- Al$_{3}$PAs$_{2}$ (P3m1), (11-20) face, 8.0 Å film: HSE06 calculated band gap 1.91 eV